Simulation summary

Task: estimate the r2SCAN meta-GGA result for Al2CoNi in P21/m (cell parameters taken from CoNiSi2).
Answer: density of states within about 0.2 eV of the Fermi energy 0.627 states/eV per atom

Q: What does DFT (PBEsol) give for La2C2N4ClF in Pm?
A: The calculated lowest direct band-gap energy E_dir is 3.547 eV.

Task: estimate the DFT (PBEsol) result for O8Pb5S in P21/c (+2% biaxial strain in (001), no Poisson relaxation) (remark: without LO-TO splitting).
Answer: highest Γ-point phonon frequency 1055 1/cm

Task: estimate the r2SCAN meta-GGA result for Si3GeSn2 in P3m1 (-3% biaxial strain in the (0001) plane).
Answer: calculated band gap 0.00 eV